DFT results

DFT (PBEsol) predicts that Cs2CdClI3 [Immm] has a wavenumber of the lowest-lying optical phonon at the Brillouin zone centre (negative if imaginary) of 21.27 cm^-1.

DFT (r2SCAN) predicts that RuPd4CoSi3 [Amm2] has a wavenumber of the lowest-lying optical phonon at the Brillouin zone centre (negative if imaginary) of 72.99 cm^-1.

MACE-MPA-0 (machine-learned potential) predicts that orthorhombic LaZr₂Pb [Cmcm, #63] has a wavenumber of the lowest-lying optical phonon at the Brillouin zone centre (negative if imaginary) of 36.42 cm^-1.

MACE-MPA-0 (machine-learned potential) gives orthorhombic Zr₂NbNi₄Si₄ [Imm2, #44] a wavenumber of the lowest-lying optical phonon at the Brillouin zone centre (negative if imaginary) of 104.4 cm^-1.

SevenNet-0 (machine-learned potential) predicts that trigonal ZnIrF₆ [P3̄1c, #163] has a wavenumber of the lowest-lying optical phonon at the Brillouin zone centre (negative if imaginary) of 57.18 cm^-1.

GFN1-xTB (tight binding) gives trigonal GaAl₂P₃ [P3m1, #156] a wavenumber of the lowest-lying optical phonon at the Brillouin zone centre (negative if imaginary) of 73.55 cm^-1.

vdW-DF gives tetragonal Au₃PSe₄ [I4̄2m, #121] a wavenumber of the lowest-lying optical phonon at the Brillouin zone centre (negative if imaginary) of -28.72 cm^-1.

MACE-MPA-0 (machine-learned potential) predicts that tetragonal LuIrFeB₂ [I4̄m2, #119] has a wavenumber of the lowest-lying optical phonon at the Brillouin zone centre (negative if imaginary) of 98.71 cm^-1.

PET-OMAD-S (machine-learned potential) gives trigonal Hf₆PdSn [P3, #143] a wavenumber of the lowest-lying optical phonon at the Brillouin zone centre (negative if imaginary) of 44.93 cm^-1.

DFT (PBEsol) gives monoclinic La₃AsS₃ [P2₁/m, #11] a wavenumber of the lowest-lying optical phonon at the Brillouin zone centre (negative if imaginary) of 29.26 cm^-1.

MACE-MPA-0 (machine-learned potential) gives rhombohedral TaNb₂W₄Cr [R3̄m, #166] a wavenumber of the lowest-lying optical phonon at the Brillouin zone centre (negative if imaginary) of 113.6 cm^-1.

PET-OMAD-S (machine-learned potential) gives cubic In₂CaGe [Fm3̄m, #225] a wavenumber of the lowest-lying optical phonon at the Brillouin zone centre (negative if imaginary) of 77.83 cm^-1.